First-principles data

crystal & system & theory & remark & passivation reaction energy (negative if exothermic) exchanging atoms with N2 molecules and O2 molecules (Fermi level at mid-gap of amorphous La2O3) [eV] \\
\hline
vacant O site with 2 N occupying 2 adjacent O sites, near the amorphous La$_2$O$_3$/amorphous SiO$_2$ interface & distance from interface 1 into the amorphous La$_2$O$_3$: 0.5 Å & DFT (r2SCAN) & one site in one model; not checked against measurements & 6.18 \\